Ga6InSb5As2 (R3m) was studied in r²SCAN, where its volume equals 27.9 A^3/atom.
ordered Mg0.25Zn0.75S0.5Se0.5 (R3m) was studied in GGA-PBEsol, where its E_form equals -0.87 eV atom⁻¹.